Formula; Theory; Remark; Dielectric constant κ (static)
amorphous Hf53Al34Sr13 oxynitride with 46% N; DFT-r2SCAN; a learned potential made the glass; 15.496
arsenic-antimony-selenium glass (43 at.% As, 19 at.% Sb and 38 at.% Se); DFT-r2SCAN; a learned potential made the glass; 17.481
Si/Sr-doped Al2O3 glass (17 cation % Si and 5 cation % Sr); DFT-r2SCAN; a learned potential made the glass; 7.958
amorphous Sn76Zn14In10 oxide; DFT-r2SCAN; a learned potential made the glass; 15.602